{"formula": "wurtzite ZnO", "case": "nitrogen-silver pair (N_{O}–Ag_{Zn}), C1-symmetric defect with net charge 0", "xc": "HSE06 at r2SCAN's lattice", "mean distance from N to 3 Zn neighbours (for the defect's N, 72-site cell, one k-point) [Å]": 2.004}